Relaxed structures from a DFT study of these cases:
- an N vacancy with added F near the interface of pseudomorphic Al0.25Ga0.75N on GaN(0001)
- an N vacancy near the interface of pseudomorphic Al0.25Ga0.75N on GaN(0001)

They can include metastable forms and reference structures, such as a clean host or a free molecule. Learned potentials proposed many of the starting structures, and made any amorphous part.

A periodic cell (Al20FGa140N160, net moment 1 μB), relaxed in r2SCAN:
321
Lattice="12.7344 0 0 0 11.0283 0 0 0 25.7721" pbc="T T T"
N 0.003 1.838 0.721
N 3.186 1.837 0.671
N 6.369 1.84 0.713
N 9.553 1.837 0.67
N 1.593 4.595 0.721
N 4.78 4.594 0.713
N 7.96 4.594 0.713
N 11.147 4.594 0.717
N 0.003 7.352 0.675
N 3.186 7.354 0.716
N 6.37 7.352 0.668
N 9.552 7.354 0.717
N 1.596 10.108 0.717
N 4.776 10.108 0.713
N 7.963 10.107 0.715
N 11.143 10.106 0.718
Ga 1.6 0.921 1.342
Ga 4.773 0.921 1.338
Ga 7.966 0.922 1.337
Ga 11.139 0.921 1.341
Ga 3.187 3.67 1.339
Ga 6.369 3.676 1.349
Ga 9.552 3.67 1.339
Ga 1.59 6.436 1.342
Ga 4.783 6.436 1.337
Ga 7.955 6.435 1.339
Ga 11.149 6.436 1.34
Ga 0.002 9.184 1.342
Ga 6.369 9.184 1.338
Ga 0.002 3.676 1.353
Ga 3.186 9.19 1.351
Ga 9.552 9.189 1.352
N 1.593 0.919 3.296
N 4.774 0.919 3.292
N 7.96 0.92 3.292
N 11.14 0.919 3.295
N -0.001 3.676 3.303
N 3.184 3.673 3.294
N 6.367 3.676 3.3
N 9.55 3.674 3.293
N 1.59 6.434 3.296
N 4.777 6.434 3.292
N 7.957 6.433 3.294
N 11.144 6.434 3.295
N 0 9.188 3.296
N 3.183 9.19 3.3
N 6.367 9.188 3.292
N 9.55 9.19 3.302
Ga -0.001 1.837 3.931
Ga 3.184 1.837 3.933
Ga 6.367 1.837 3.928
Ga 9.55 1.838 3.933
Ga 1.592 4.595 3.93
Ga 4.774 4.595 3.929
Ga 7.959 4.595 3.93
Ga 11.141 4.595 3.93
Ga -0.001 7.352 3.934
Ga 3.183 7.351 3.929
Ga 6.367 7.352 3.932
Ga 9.55 7.351 3.93
Ga 1.591 10.109 3.931
Ga 4.776 10.109 3.928
Ga 7.957 10.11 3.928
Ga 11.143 10.11 3.931
N 3.18 1.837 5.884
N 6.365 1.837 5.883
N 9.549 1.838 5.886
N 12.732 1.838 5.885
N 1.588 4.595 5.884
N 4.772 4.595 5.883
N 7.957 4.595 5.884
N 11.139 4.594 5.884
N 3.18 7.352 5.882
N 6.365 7.352 5.884
N 9.549 7.351 5.885
N 12.732 7.352 5.887
N 1.589 10.108 5.884
N 4.772 10.109 5.882
N 7.957 10.11 5.881
N 11.141 10.11 5.885
Ga 1.588 0.918 6.519
Ga 4.772 0.918 6.517
Ga 7.957 0.918 6.518
Ga 11.14 0.919 6.521
Ga 3.179 3.676 6.518
Ga 6.364 3.676 6.518
Ga 9.548 3.676 6.521
Ga 12.731 3.676 6.521
Ga 1.589 6.432 6.521
Ga 4.771 6.433 6.516
Ga 7.956 6.433 6.519
Ga 11.14 6.432 6.52
Ga 3.18 9.189 6.519
Ga 6.364 9.192 6.516
Ga 9.548 9.191 6.517
Ga 12.732 9.19 6.521
N 1.586 0.917 8.472
N 4.769 0.918 8.469
N 7.956 0.919 8.471
N 11.138 0.919 8.475
N 3.175 3.676 8.47
N 6.361 3.676 8.474
N 9.546 3.676 8.475
N 12.727 3.676 8.477
N 1.587 6.432 8.474
N 4.767 6.434 8.467
N 7.954 6.435 8.473
N 11.139 6.431 8.473
N 3.178 9.189 8.474
N 6.363 9.194 8.468
N 9.546 9.192 8.472
N 12.73 9.188 8.474
Ga 3.177 1.838 9.104
Ga 6.362 1.832 9.103
Ga 9.546 1.838 9.109
Ga 12.731 1.837 9.109
Ga 1.586 4.595 9.111
Ga 4.764 4.598 9.102
Ga 7.954 4.596 9.107
Ga 11.135 4.595 9.113
Ga 3.178 7.35 9.111
Ga 6.357 7.356 9.098
Ga 9.55 7.354 9.102
Ga 12.73 7.35 9.11
Ga 1.586 10.109 9.11
Ga 4.77 10.109 9.107
Ga 7.954 10.11 9.108
Ga 11.14 10.108 9.109
N 6.35 7.361 11.046
N 3.174 1.838 11.054
N 6.36 1.826 11.054
N 9.546 1.838 11.064
N 12.732 1.836 11.063
N 1.583 4.595 11.067
N 4.756 4.6 11.052
N 7.95 4.599 11.065
N 11.13 4.594 11.072
N 3.175 7.347 11.065
N 12.727 7.348 11.062
N 9.554 7.356 11.054
N 1.583 10.108 11.065
N 4.768 10.109 11.059
N 7.952 10.112 11.063
N 11.142 10.107 11.063
Ga 1.588 0.917 11.704
Ga 4.761 0.917 11.695
Ga 7.953 0.92 11.706
Ga 11.142 0.916 11.696
Ga 3.173 3.672 11.702
Ga 6.343 3.669 11.665
Ga 9.539 3.672 11.702
Ga 12.726 3.673 11.696
Ga 1.584 6.432 11.706
Ga 4.77 6.433 11.703
Ga 11.136 6.434 11.705
Ga 7.948 6.457 11.668
Ga 3.177 9.187 11.693
Ga 6.358 9.194 11.7
Ga 9.546 9.194 11.692
Ga 12.73 9.184 11.704
N 4.722 0.932 13.646
N 11.122 0.927 13.648
N 6.332 3.663 13.597
N 12.719 3.672 13.648
N 7.918 6.499 13.609
N 3.175 9.184 13.639
N 9.547 9.197 13.64
N 1.614 0.93 13.663
N 7.987 0.943 13.667
N 3.168 3.636 13.658
N 9.526 3.642 13.683
N 1.554 6.445 13.665
N 4.801 6.449 13.664
N 11.162 6.445 13.671
N 12.732 9.142 13.664
N 6.357 9.17 13.658
Ga 7.915 4.63 14.164
Al 3.172 1.835 14.266
Ga 6.343 1.833 14.268
Al 9.565 1.82 14.265
Ga 12.733 1.831 14.284
Ga 1.585 4.591 14.279
Ga 4.761 4.589 14.287
Ga 11.127 4.591 14.278
Ga 3.177 7.348 14.284
Al 12.729 7.342 14.273
Al 6.354 7.37 14.261
Ga 9.541 7.359 14.274
Ga 1.587 10.102 14.282
Ga 4.762 10.113 14.279
Ga 7.952 10.116 14.286
Ga 11.145 10.1 14.275
N 7.494 4.947 15.995
N 9.667 1.719 16.14
N 3.16 1.836 16.161
N 6.297 1.839 16.202
N 0.015 1.866 16.248
N 1.557 4.579 16.235
N 4.737 4.575 16.242
N 11.192 4.572 16.246
N 12.731 7.324 16.168
N 3.169 7.386 16.241
N 6.321 7.422 16.158
N 9.56 7.405 16.237
N 11.14 10.038 16.233
N 1.618 10.08 16.241
N 4.717 10.094 16.235
N 7.991 10.102 16.244
Ga 4.74 0.916 16.837
Ga 7.96 0.958 16.836
Al 6.317 3.68 16.844
Ga 4.769 6.435 16.843
Al 3.178 9.182 16.843
Ga 6.348 9.231 16.849
Al 9.555 9.203 16.843
Ga 11.208 0.829 16.854
Ga 1.605 0.908 16.852
Al 0.047 3.668 16.851
Ga 3.161 3.66 16.855
Ga 1.587 6.428 16.852
Ga 11.14 6.439 16.866
Ga 7.928 6.57 16.86
Ga 0.017 9.147 16.85
Ga 9.894 3.425 17.005
F 8.047 3.223 17.168
N 0.02 3.673 18.742
N 3.185 9.192 18.736
N 9.555 9.189 18.738
N 1.631 0.933 18.81
N 4.74 0.937 18.802
N 8.002 0.948 18.808
N 11.13 0.917 18.814
N 3.173 3.635 18.814
N 6.303 3.708 18.776
N 1.564 6.449 18.811
N 7.936 6.447 18.801
N 4.804 6.462 18.804
N 11.188 6.456 18.818
N 0.011 9.145 18.808
N 6.37 9.157 18.806
N 9.673 3.628 18.917
Ga 0.012 1.84 19.423
Al 3.188 1.837 19.415
Ga 6.363 1.86 19.404
Ga 1.598 4.591 19.425
Ga 4.755 4.608 19.435
Ga 7.964 4.566 19.389
Al 0.013 7.354 19.42
Ga 3.186 7.365 19.413
Al 6.366 7.352 19.409
Ga 9.558 7.358 19.421
Ga 1.604 10.105 19.416
Ga 4.771 10.11 19.412
Ga 7.967 10.115 19.409
Ga 11.148 10.089 19.423
Al 9.574 1.809 19.456
Ga 11.213 4.615 19.481
N 3.188 1.839 21.305
N 9.561 1.823 21.331
N 6.373 7.349 21.298
N 0.008 7.353 21.308
N 0.006 1.877 21.38
N 6.372 1.875 21.369
N 1.565 4.576 21.381
N 4.802 4.584 21.39
N 7.939 4.571 21.358
N 11.202 4.587 21.419
N 3.187 7.393 21.372
N 9.558 7.389 21.375
N 1.629 10.091 21.373
N 4.747 10.09 21.371
N 7.997 10.088 21.37
N 11.117 10.084 21.378
Ga 1.606 0.922 21.98
Ga 4.775 0.923 21.975
Ga 7.963 0.918 21.982
Ga 11.149 0.914 21.991
Al 0.016 3.674 22.001
Ga 3.188 3.667 21.987
Al 6.372 3.678 21.967
Ga 9.562 3.667 21.976
Ga 1.593 6.437 21.983
Ga 4.784 6.442 21.982
Ga 7.958 6.43 21.97
Ga 11.159 6.448 21.997
Ga 0.009 9.181 21.982
Al 3.188 9.191 21.978
Ga 6.372 9.181 21.972
Al 9.553 9.189 21.98
N 1.632 0.938 23.936
N 4.745 0.939 23.932
N 7.996 0.938 23.936
N 11.115 0.936 23.942
N 3.187 3.634 23.94
N 9.556 3.635 23.934
N 0.009 3.672 23.887
N 6.373 3.677 23.863
N 1.561 6.453 23.938
N 4.814 6.456 23.936
N 7.928 6.451 23.928
N 11.182 6.458 23.946
N 0.005 9.149 23.937
N 6.371 9.149 23.929
N 3.187 9.19 23.87
N 9.554 9.19 23.871
Ga 0.007 1.839 24.545
Al 3.189 1.836 24.547
Ga 6.37 1.844 24.533
Al 9.555 1.837 24.544
Ga 1.595 4.593 24.544
Ga 4.786 4.593 24.532
Ga 7.96 4.591 24.533
Ga 11.151 4.592 24.538
Ga 3.188 7.358 24.538
Al 6.372 7.352 24.542
Ga 9.551 7.357 24.538
Ga 1.601 10.107 24.538
Ga 4.777 10.107 24.533
Ga 7.965 10.106 24.536
Ga 11.143 10.103 24.54
Al 0.006 7.353 24.551

A periodic cell (Al20FGa140N160, net moment 1 μB), relaxed in r2SCAN:
321
Lattice="12.7344 0 0 0 11.0283 0 0 0 25.7721" pbc="T T T"
N 0.003 1.837 0.721
N 3.186 1.836 0.673
N 6.372 1.836 0.709
N 9.549 1.834 0.663
N 1.593 4.591 0.718
N 4.779 4.593 0.72
N 7.959 4.593 0.724
N 11.147 4.591 0.723
N 0.004 7.35 0.673
N 3.186 7.352 0.716
N 6.369 7.355 0.662
N 9.552 7.356 0.707
N 1.596 10.106 0.716
N 4.779 10.104 0.708
N 7.963 10.108 0.702
N 11.14 10.103 0.708
Ga 1.599 0.919 1.347
Ga 4.774 0.918 1.34
Ga 7.966 0.918 1.342
Ga 11.137 0.917 1.339
Ga 3.185 3.668 1.347
Ga 9.553 3.665 1.345
Ga 1.589 6.434 1.346
Ga 4.784 6.437 1.343
Ga 7.955 6.439 1.341
Ga 11.148 6.437 1.342
Ga 0 9.183 1.342
Ga 6.371 9.184 1.341
Ga 0.003 3.674 1.36
Ga 6.369 3.672 1.357
Ga 3.187 9.188 1.354
Ga 9.551 9.189 1.352
N 1.595 0.919 3.298
N 4.775 0.918 3.293
N 7.961 0.918 3.293
N 11.14 0.918 3.292
N 0.001 3.675 3.306
N 3.185 3.672 3.298
N 6.368 3.673 3.303
N 9.551 3.671 3.296
N 1.591 6.433 3.297
N 4.779 6.434 3.295
N 7.957 6.434 3.293
N 11.143 6.434 3.294
N 0 9.188 3.294
N 3.185 9.19 3.302
N 6.369 9.188 3.292
N 9.55 9.19 3.3
Ga -0.001 1.835 3.934
Ga 3.185 1.836 3.938
Ga 6.368 1.835 3.935
Ga 9.551 1.836 3.938
Ga 1.593 4.594 3.935
Ga 4.776 4.595 3.934
Ga 7.96 4.595 3.933
Ga 11.141 4.595 3.934
Ga 0 7.352 3.936
Ga 3.185 7.35 3.933
Ga 6.368 7.352 3.937
Ga 9.551 7.352 3.933
Ga 1.591 10.108 3.933
Ga 4.778 10.109 3.934
Ga 7.959 10.109 3.935
Ga 11.143 10.109 3.933
N 3.184 1.836 5.889
N 6.367 1.836 5.888
N 9.549 1.837 5.89
N 12.732 1.836 5.887
N 1.591 4.595 5.887
N 4.775 4.595 5.888
N 7.958 4.595 5.887
N 11.14 4.595 5.887
N 3.183 7.352 5.886
N 6.366 7.353 5.888
N 9.549 7.353 5.886
N 12.733 7.352 5.887
N 1.59 10.108 5.886
N 4.775 10.109 5.888
N 7.957 10.11 5.888
N 11.14 10.109 5.887
Ga 1.59 0.918 6.521
Ga 4.776 0.918 6.526
Ga 7.957 0.918 6.527
Ga 11.141 0.918 6.525
Ga 3.182 3.676 6.522
Ga 6.366 3.675 6.523
Ga 9.549 3.676 6.524
Ga 12.733 3.676 6.521
Ga 1.59 6.433 6.521
Ga 4.774 6.433 6.522
Ga 7.958 6.434 6.521
Ga 11.14 6.434 6.521
Ga 3.182 9.19 6.522
Ga 6.366 9.191 6.525
Ga 9.549 9.191 6.525
Ga 12.732 9.19 6.522
N 1.589 0.919 8.476
N 4.775 0.919 8.482
N 7.956 0.918 8.484
N 11.138 0.92 8.481
N 3.18 3.676 8.475
N 6.365 3.674 8.482
N 9.549 3.676 8.48
N 12.732 3.676 8.477
N 1.589 6.433 8.475
N 4.773 6.434 8.476
N 7.957 6.436 8.475
N 11.139 6.435 8.475
N 3.181 9.191 8.479
N 6.366 9.191 8.481
N 9.546 9.192 8.482
N 12.731 9.191 8.476
Ga 3.179 1.838 9.107
Ga 6.366 1.836 9.119
Ga 9.547 1.838 9.116
Ga 12.732 1.838 9.109
Ga 1.59 4.596 9.11
Ga 4.769 4.596 9.107
Ga 7.957 4.599 9.106
Ga 11.142 4.598 9.108
Ga 3.179 7.351 9.109
Ga 6.365 7.352 9.11
Ga 9.548 7.352 9.111
Ga 12.732 7.353 9.108
Ga 1.587 10.11 9.111
Ga 4.773 10.108 9.113
Ga 7.955 10.111 9.12
Ga 11.141 10.109 9.112
N 3.178 1.837 11.062
N 6.367 1.835 11.086
N 9.544 1.84 11.079
N 12.731 1.837 11.066
N 1.59 4.597 11.067
N 4.765 4.596 11.064
N 7.956 4.605 11.062
N 11.142 4.602 11.063
N 3.175 7.35 11.065
N 6.362 7.351 11.065
N 9.547 7.353 11.068
N 12.731 7.354 11.062
N 1.583 10.112 11.068
N 4.772 10.108 11.072
N 7.95 10.113 11.085
N 11.139 10.11 11.07
Ga 1.587 0.92 11.703
Ga 4.763 0.917 11.697
Ga 7.959 0.917 11.719
Ga 11.143 0.918 11.699
Ga 3.176 3.673 11.7
Ga 6.363 3.689 11.681
Ga 9.549 3.691 11.688
Ga 12.731 3.677 11.691
Ga 1.584 6.434 11.702
Ga 4.766 6.434 11.695
Ga 7.956 6.44 11.706
Ga 11.142 6.439 11.703
Ga 3.174 9.188 11.69
Ga 6.359 9.183 11.707
Ga 9.549 9.188 11.698
Ga 12.73 9.188 11.703
N 6.362 3.698 13.633
N 9.552 3.672 13.644
N 12.731 3.674 13.642
N 3.172 9.189 13.64
N 9.544 9.191 13.649
N 1.615 0.935 13.667
N 4.732 0.933 13.666
N 7.989 0.941 13.73
N 11.114 0.936 13.661
N 3.174 3.634 13.664
N 1.553 6.449 13.666
N 4.787 6.447 13.654
N 7.928 6.458 13.669
N 11.173 6.462 13.663
N 6.354 9.142 13.676
N 12.726 9.156 13.665
Ga 6.332 1.866 14.23
Al 9.584 1.881 14.222
Al 3.17 1.835 14.267
Ga 12.732 1.838 14.285
Ga 1.585 4.594 14.279
Ga 4.756 4.599 14.268
Ga 7.959 4.608 14.276
Ga 11.152 4.611 14.271
Al 6.351 7.327 14.259
Ga 3.172 7.352 14.276
Ga 9.554 7.355 14.303
Al 12.732 7.357 14.268
Ga 1.581 10.108 14.276
Ga 4.761 10.102 14.274
Ga 7.947 10.083 14.283
Ga 11.136 10.107 14.283
N 9.632 1.976 16.112
N 6.318 7.252 16.147
N 3.175 1.823 16.166
N 12.723 1.864 16.247
N 6.301 1.952 16.213
N 1.559 4.571 16.241
N 4.764 4.569 16.23
N 7.927 4.583 16.245
N 11.214 4.603 16.23
N 0.009 7.362 16.164
N 3.167 7.389 16.238
N 7.886 9.741 16.236
N 1.606 10.091 16.235
N 4.704 10.087 16.236
N 11.104 10.092 16.238
N 9.581 7.36 16.257
Ga 7.982 1.274 16.638
Ga 1.583 0.912 16.836
Ga 4.757 0.908 16.834
Ga 11.11 0.912 16.845
Al 0.007 3.666 16.838
Ga 3.165 3.65 16.841
Al 6.333 3.744 16.83
Ga 9.595 3.77 16.843
Ga 1.577 6.431 16.844
Ga 4.732 6.404 16.842
Ga 7.959 6.452 16.844
Ga 6.222 9.046 16.836
Al 3.148 9.186 16.839
Ga 12.727 9.185 16.844
Ga 11.175 6.443 16.851
Al 9.577 9.179 16.908
N 8.297 10.691 17.375
N 0.017 3.649 18.735
N 6.351 3.709 18.728
N 3.177 9.186 18.732
N 1.621 0.917 18.798
N 4.745 0.922 18.798
N 11.087 0.926 18.81
N 3.181 3.615 18.805
N 9.591 3.692 18.805
N 1.564 6.441 18.805
N 4.78 6.431 18.802
N 7.926 6.431 18.81
N 11.226 6.417 18.809
N 9.663 9.014 18.799
N 0.013 9.148 18.805
N 6.292 9.051 18.783
F 8.061 1.431 19.071
Ga 7.986 9.887 19.205
Ga 0.016 1.826 19.413
Al 3.151 1.822 19.411
Ga 1.589 4.584 19.414
Ga 4.739 4.612 19.424
Ga 7.962 4.593 19.425
Ga 11.207 4.602 19.43
Al 6.347 7.289 19.419
Al 0.016 7.35 19.415
Ga 3.175 7.358 19.414
Ga 1.597 10.092 19.418
Ga 4.765 10.075 19.418
Ga 11.146 10.074 19.43
Ga 6.135 2 19.512
Al 9.718 1.978 19.501
Ga 9.594 7.248 19.453
N 8 10.108 21.217
N 3.189 1.829 21.295
N 9.585 1.855 21.335
N 0.008 7.349 21.303
N 6.371 7.336 21.301
N 0.01 1.869 21.369
N 6.354 1.885 21.39
N 1.565 4.569 21.371
N 4.81 4.571 21.376
N 7.93 4.563 21.377
N 11.192 4.571 21.384
N 3.186 7.386 21.37
N 9.557 7.357 21.396
N 1.631 10.084 21.373
N 4.744 10.085 21.365
N 11.124 10.09 21.378
Ga 7.98 0.909 21.935
Ga 6.387 9.186 21.933
Al 9.549 9.186 21.929
Ga 1.603 0.913 21.984
Ga 4.754 0.903 22.001
Ga 11.161 0.91 22.002
Al 0.012 3.668 21.989
Ga 3.184 3.661 21.986
Al 6.37 3.692 22.009
Ga 9.563 3.688 22.012
Ga 1.59 6.431 21.982
Ga 4.78 6.437 21.988
Ga 7.953 6.428 21.993
Ga 11.167 6.432 22
Ga 0.009 9.175 21.986
Al 3.186 9.181 21.981
N 9.544 9.193 23.831
N 1.632 0.935 23.934
N 4.742 0.934 23.938
N 7.997 0.933 23.894
N 11.116 0.935 23.942
N 3.188 3.63 23.935
N 9.555 3.639 23.949
N 0.005 3.67 23.875
N 6.371 3.676 23.883
N 1.561 6.448 23.934
N 7.925 6.447 23.939
N 4.813 6.451 23.935
N 11.185 6.45 23.945
N 0.004 9.145 23.936
N 3.188 9.186 23.868
N 6.38 9.151 23.896
Ga 0.007 1.839 24.549
Ga 6.375 1.836 24.534
Al 9.552 1.833 24.541
Ga 1.592 4.589 24.544
Ga 4.779 4.592 24.548
Ga 3.185 7.354 24.542
Al 6.371 7.355 24.539
Ga 9.553 7.361 24.528
Ga 1.6 10.103 24.542
Ga 4.781 10.097 24.532
Ga 7.967 10.105 24.525
Ga 11.135 10.097 24.53
Al 3.185 1.834 24.555
Ga 7.958 4.594 24.556
Ga 11.156 4.591 24.552
Al 0.007 7.349 24.554

A periodic cell (Al20FGa140N160, charge +1), relaxed in r2SCAN:
321
Lattice="12.7344 0 0 0 11.0283 0 0 0 25.7721" pbc="T T T"
N 0.004 1.835 0.723
N 3.187 1.834 0.672
N 6.37 1.837 0.716
N 9.554 1.834 0.673
N 1.595 4.59 0.721
N 4.781 4.59 0.715
N 7.96 4.59 0.717
N 11.147 4.59 0.721
N 0.004 7.348 0.677
N 6.371 7.348 0.67
N 9.552 7.35 0.719
N 3.188 7.35 0.717
N 1.597 10.104 0.719
N 4.777 10.105 0.716
N 7.963 10.104 0.719
N 11.144 10.103 0.721
Ga 1.601 0.918 1.346
Ga 4.773 0.918 1.343
Ga 7.966 0.919 1.344
Ga 11.139 0.918 1.346
Ga 3.188 3.666 1.344
Ga 9.553 3.666 1.346
Ga 1.59 6.432 1.346
Ga 4.784 6.432 1.343
Ga 7.956 6.432 1.345
Ga 11.15 6.432 1.346
Ga 0.003 9.18 1.347
Ga 6.369 9.18 1.343
Ga 0.003 3.672 1.358
Ga 6.37 3.672 1.356
Ga 3.187 9.187 1.355
Ga 9.553 9.186 1.358
N 1.592 0.918 3.299
N 4.773 0.918 3.297
N 7.96 0.919 3.297
N 11.139 0.918 3.299
N 3.183 3.672 3.297
N 6.366 3.674 3.305
N 9.549 3.672 3.299
N 12.733 3.674 3.306
N 1.588 6.432 3.298
N 4.776 6.432 3.297
N 7.956 6.432 3.299
N 11.143 6.432 3.299
N 3.182 9.189 3.304
N 6.366 9.186 3.296
N 9.55 9.188 3.307
N 12.733 9.186 3.299
Ga 3.182 1.836 3.936
Ga 6.366 1.836 3.934
Ga 9.549 1.837 3.938
Ga 12.733 1.835 3.935
Ga 1.591 4.594 3.934
Ga 4.773 4.594 3.933
Ga 7.958 4.594 3.935
Ga 11.14 4.594 3.935
Ga 3.182 7.35 3.932
Ga 9.549 7.349 3.935
Ga 6.366 7.351 3.936
Ga 12.733 7.351 3.938
Ga 1.59 10.108 3.934
Ga 4.774 10.108 3.932
Ga 7.957 10.109 3.932
Ga 11.142 10.108 3.935
N 3.178 1.838 5.889
N 6.363 1.838 5.889
N 9.546 1.839 5.892
N 12.728 1.838 5.89
N 1.585 4.596 5.888
N 4.769 4.595 5.888
N 7.954 4.596 5.891
N 11.136 4.595 5.89
N 3.177 7.353 5.886
N 6.362 7.354 5.89
N 9.546 7.353 5.891
N 12.729 7.353 5.891
N 1.586 10.109 5.888
N 4.77 10.11 5.886
N 7.954 10.111 5.887
N 11.138 10.111 5.89
Ga 1.585 0.919 6.521
Ga 4.769 0.919 6.519
Ga 7.954 0.92 6.522
Ga 11.137 0.92 6.525
Ga 3.176 3.676 6.519
Ga 6.361 3.677 6.522
Ga 9.545 3.677 6.525
Ga 12.727 3.676 6.523
Ga 1.586 6.434 6.521
Ga 4.768 6.434 6.516
Ga 7.954 6.434 6.522
Ga 11.137 6.432 6.522
Ga 3.178 9.191 6.52
Ga 6.362 9.194 6.518
Ga 9.545 9.193 6.52
Ga 12.729 9.191 6.522
N 1.581 0.92 8.477
N 4.765 0.921 8.474
N 7.953 0.923 8.479
N 11.133 0.923 8.482
N 3.169 3.677 8.474
N 6.356 3.678 8.483
N 9.54 3.679 8.484
N 12.721 3.678 8.483
N 1.581 6.435 8.477
N 4.763 6.437 8.47
N 7.95 6.437 8.481
N 11.135 6.432 8.479
N 3.174 9.193 8.478
N 6.359 9.199 8.474
N 9.543 9.196 8.479
N 12.725 9.192 8.479
Ga 3.173 1.839 9.103
Ga 6.358 1.834 9.103
Ga 9.542 1.841 9.114
Ga 12.726 1.839 9.111
Ga 1.58 4.598 9.108
Ga 4.758 4.601 9.098
Ga 7.949 4.599 9.11
Ga 11.13 4.597 9.115
Ga 3.172 7.354 9.106
Ga 6.351 7.361 9.094
Ga 9.547 7.358 9.101
Ga 12.725 7.354 9.108
Ga 1.581 10.112 9.109
Ga 4.765 10.114 9.106
Ga 7.95 10.115 9.11
Ga 11.136 10.113 9.111
N 6.343 7.369 11.047
N 3.17 1.839 11.059
N 6.356 1.83 11.062
N 9.541 1.846 11.078
N 12.725 1.839 11.07
N 1.573 4.6 11.067
N 4.746 4.605 11.055
N 7.942 4.606 11.08
N 11.121 4.597 11.081
N 3.168 7.354 11.065
N 9.55 7.363 11.058
N 12.721 7.353 11.065
N 1.578 10.113 11.068
N 4.762 10.116 11.064
N 7.948 10.119 11.072
N 11.137 10.116 11.072
Ga 1.582 0.92 11.701
Ga 4.758 0.923 11.698
Ga 7.95 0.926 11.71
Ga 11.135 0.923 11.704
Ga 3.161 3.674 11.691
Ga 6.328 3.671 11.655
Ga 9.533 3.678 11.709
Ga 12.72 3.676 11.693
Ga 1.578 6.437 11.699
Ga 4.76 6.44 11.692
Ga 11.133 6.438 11.703
Ga 7.942 6.471 11.653
Ga 3.171 9.193 11.688
Ga 6.353 9.203 11.695
Ga 9.543 9.2 11.69
Ga 12.726 9.189 11.701
N 6.309 3.672 13.603
N 12.709 3.673 13.647
N 7.908 6.519 13.609
N 3.173 9.193 13.639
N 9.543 9.201 13.645
N 1.611 0.933 13.666
N 4.729 0.943 13.661
N 11.107 0.94 13.668
N 7.984 0.95 13.684
N 3.151 3.635 13.652
N 9.497 3.662 13.715
N 11.157 6.448 13.675
N 1.548 6.45 13.663
N 4.791 6.457 13.659
N 12.728 9.148 13.665
N 6.353 9.179 13.659
Ga 7.872 4.666 14.096
Al 6.34 7.383 14.244
Al 3.168 1.838 14.263
Ga 6.349 1.843 14.271
Al 9.552 1.833 14.286
Ga 12.73 1.834 14.283
Ga 1.573 4.597 14.268
Ga 4.725 4.601 14.262
Ga 11.124 4.596 14.279
Al 12.726 7.347 14.269
Ga 3.167 7.358 14.276
Ga 9.542 7.364 14.267
Ga 1.583 10.106 14.279
Ga 4.758 10.12 14.273
Ga 7.95 10.117 14.281
Ga 11.143 10.105 14.271
N 7.42 4.941 16.039
N 6.327 7.385 16.146
N 9.651 1.711 16.187
N 3.174 1.831 16.162
N 6.347 1.883 16.235
N 1.564 4.585 16.226
N 4.682 4.591 16.223
N 11.241 4.57 16.247
N 12.733 7.324 16.167
N 3.167 7.397 16.235
N 9.56 7.386 16.236
N 11.142 10.027 16.232
N 1.621 10.08 16.24
N 4.732 10.098 16.234
N 7.99 10.091 16.245
N 0.015 1.862 16.252
F 8.276 3.694 16.462
Ga 4.756 0.918 16.843
Al 0.08 3.667 16.849
Al 6.176 3.676 16.84
Ga 1.589 6.432 16.849
Ga 4.747 6.444 16.842
Al 3.18 9.19 16.843
Ga 6.348 9.217 16.847
Al 9.562 9.194 16.844
Ga 11.222 0.802 16.866
Ga 1.612 0.902 16.853
Ga 7.968 0.924 16.856
Ga 3.133 3.653 16.854
Ga 11.155 6.432 16.869
Ga 7.935 6.608 16.894
Ga 0.024 9.143 16.852
Ga 10.047 3.371 17.045
N 0.017 3.664 18.74
N 6.371 3.682 18.707
N 3.192 9.185 18.734
N 9.56 9.181 18.735
N 1.638 0.927 18.808
N 4.752 0.934 18.8
N 8.006 0.938 18.809
N 11.135 0.912 18.819
N 3.189 3.627 18.809
N 1.569 6.441 18.806
N 4.815 6.449 18.797
N 7.942 6.449 18.809
N 11.187 6.442 18.818
N 0.014 9.136 18.808
N 6.374 9.146 18.8
N 9.626 3.6 18.874
Ga 0.021 1.83 19.431
Al 3.193 1.828 19.419
Ga 6.375 1.841 19.409
Ga 1.604 4.586 19.43
Ga 4.782 4.594 19.42
Ga 7.972 4.574 19.391
Al 0.018 7.344 19.423
Al 6.365 7.349 19.42
Ga 3.19 7.356 19.417
Ga 9.571 7.358 19.435
Ga 1.608 10.096 19.421
Ga 4.775 10.102 19.417
Ga 7.971 10.097 19.416
Ga 11.154 10.079 19.432
Al 9.572 1.787 19.464
Ga 11.203 4.603 19.478
N 3.194 1.83 21.302
N 9.564 1.816 21.33
N 7.943 4.562 21.345
N 0.011 7.343 21.306
N 6.376 7.343 21.299
N 0.011 1.869 21.38
N 6.378 1.871 21.361
N 1.57 4.568 21.378
N 4.82 4.57 21.367
N 11.196 4.573 21.406
N 3.193 7.383 21.369
N 9.562 7.382 21.378
N 1.634 10.082 21.373
N 4.752 10.084 21.369
N 8 10.081 21.369
N 11.12 10.076 21.38
Ga 1.611 0.913 21.987
Ga 4.779 0.917 21.98
Ga 7.967 0.91 21.99
Ga 11.154 0.907 21.998
Al 0.019 3.665 22.002
Ga 3.196 3.659 21.984
Al 6.379 3.669 21.974
Ga 9.562 3.657 21.987
Ga 1.597 6.43 21.988
Ga 4.789 6.431 21.982
Ga 7.961 6.425 21.977
Ga 11.162 6.438 22.001
Ga 0.013 9.172 21.989
Al 3.193 9.184 21.982
Ga 6.374 9.175 21.981
Al 9.557 9.183 21.989
N 1.635 0.932 23.936
N 4.749 0.934 23.93
N 7.998 0.932 23.937
N 11.117 0.93 23.943
N 3.193 3.63 23.934
N 9.557 3.63 23.935
N 0.01 3.668 23.884
N 6.377 3.671 23.863
N 1.564 6.447 23.937
N 4.817 6.447 23.931
N 7.93 6.444 23.928
N 11.184 6.449 23.945
N 0.007 9.143 23.938
N 6.374 9.143 23.931
N 3.191 9.184 23.87
N 9.556 9.184 23.875
Ga 0.009 1.834 24.55
Al 3.192 1.832 24.549
Ga 6.373 1.839 24.541
Ga 1.598 4.587 24.546
Ga 4.788 4.587 24.539
Ga 7.961 4.586 24.543
Ga 11.154 4.586 24.546
Al 6.373 7.345 24.547
Ga 3.191 7.352 24.542
Ga 9.554 7.351 24.544
Ga 1.604 10.101 24.543
Ga 4.778 10.102 24.54
Ga 7.967 10.1 24.544
Ga 11.145 10.098 24.547
Al 9.557 1.831 24.551
Al 0.008 7.347 24.556
